First-principles data

BaMgAgGe2 in I-4m2 | r²SCAN | electron-phonon resistivity at 300 K 18.3 micro-ohm cm